Calculated properties

[one-shot HSE06 on r2SCAN+rVV10 orbitals and geometries] substrate-free HfO₂ film 6 cation layers thick, cut parallel to the (110) plane of the tetragonal P42/nmc crystal, indexed on a 3.6 × 3.6 × 5.2 Å cell, with 2 HF taken up on each face per 26 Å² cell (remark: not checked against measurements; it may have no barrier to the lower form; sensitive to the arrangement of H; only metastable; the k-mesh can miss a band edge): EA (bulk band edge, mean of both faces) = 1.84 eV
[one-shot HSE06 on r2SCAN+rVV10 orbitals and geometries] free-standing ZrO₂ slab (parent phase: polar orthorhombic Pca21, orientation: (111), cation layers: 5), polar axis c, 1×2 cell, with 1 × (O²⁻ added on the positive face and O²⁻ taken off on the negative face) per 92 Å² cell (remark: not checked against measurements; the k-mesh can miss a band edge): electron affinity E_vac − EC (bulk EC, surface with positive bound polarization charge) = 2.52 eV, depth of the bulk conduction band minimum below the vacuum level of the negative polar face = 2.23 eV
[r2SCAN+rVV10] a free-standing (010) film of 6 cation layers cut from polar orthorhombic (Pca21) Hf0.5Zr0.5O2, polar axis c, Hf and Zr in alternate planes, 1×2 cell, bare (remark: not checked against measurements; it may have no barrier to the lower form; only metastable; the k-mesh can miss a band edge): EA (bulk band edge, mean of both faces) = 3.15 eV